First-principles data

w-aluminum nitride(10-10) surface, 10.9 Å thick film / DFT-PBE / ionization energy 5.63 eV [experiment: AlN (P63mc): ionisation energy = 9.5 eV (air-exposed epitaxial film, unchanged after sputter and anneal, synchrotron ARUPS)]
Hg2SeTe(11-20) surface (P3m1), 6.9 Å thick film / DFT-PBE / ionization energy 5.38 eV
Cr2Br3Cl3, 2D sheet / DFT-PBE (remark: doubtful) / ionization energy 6.32 eV
Ge4SSeTe2 (Pm), 2D sheet, number of layers: 1 / DFT (LDA) (remark: doubtful) / ionization energy 4.80 eV
WMoO6 (Amm2), sheet, 1 layer / DFT (r2SCAN) (remark: doubtful) / ionization energy 8.35 eV
InAlPAs(11-20) surface (R3m), 6.2 Å thick film / PBE+D3(BJ) / ionization energy 5.27 eV
Hg4ZnTe5(100) surface (I-4m2), 4.6 Å thick film / DFT (LDA) / ionization energy 5.30 eV
ZrSiO4, (110) film, about 9 Å thick, with S for the outermost O / DFT (r2SCAN) / ionization energy 6.74 eV
WMoS2Se2 (Pm), 2D sheet, 2-layer-thick film / PBE+rVV10L / ionization energy 5.22 eV
CdHgSeTe(11-20) surface (P3m1), 4.5 Å thick film / DFT (r2SCAN) / ionization energy 5.70 eV
rucklidgeite (PbBi2Te4), 2D sheet, number of layers: 1 / r2SCAN+rVV10 / ionization energy 5.60 eV
titanium trisulfide (P21/m), 2D sheet, number of layers: 1 / rev-vdW-DF2 / ionization energy 5.61 eV
orthorhombic calcium chloride(001) surface (Pnnm), 10.3 Å thick film / DFT-PBEsol / ionization energy 6.77 eV
barium telluride, film with its surfaces parallel to the (110) planes, thickness ≈ 10 Å, Pb substituted for the outermost Ba / PBE0@PBE / ionization energy 6.00 eV
beta-lead monoxide, 2D sheet, 3-layer-thick film / PBE+D3(BJ) / ionization energy 4.69 eV
α-quartz SiO2 (P3221), (0001) surface, 7.3 Å film / TPSS / ionization energy 8.47 eV [experiment: SiO2 (amorphous): ionisation energy = 9.4 eV]
ZrSnS4 (P2/m), 2D sheet, 4-layer-thick film / r2SCAN+rVV10 / ionization energy 6.77 eV
chromium sulfur bromide (Pmmn), 2D sheet, number of layers: 1 / HSE03 / ionization energy 6.88 eV
zinc(II) oxide(100) surface (P42/mnm), 11.0 Å thick film / DFT-PBEsol / ionization energy 5.72 eV [experiment: ZnO (P63mc): ionisation energy = 7.82 eV (photoemission threshold)]
lead dibromide (P63mc), 2D sheet, number of layers: 1 / DFT-PBEsol / ionization energy 6.77 eV
Zr4S4TeSe3, sheet / DFT-PBE / ionization energy 5.48 eV
hafnium dioxide, film with its surfaces parallel to the (100) planes, thickness ≈ 9 Å, Ti substituted for the outermost Hf / hybrid DFT (HSE06) / ionization energy 6.71 eV
monoclinic wolframite scandium niobate(001) surface, 7.6 Å thick film / DFT-PBE / ionization energy 6.48 eV
tantalum(V) oxide(110) surface (Cmmm), 11.0 Å thick film / RPBE / ionization energy 6.36 eV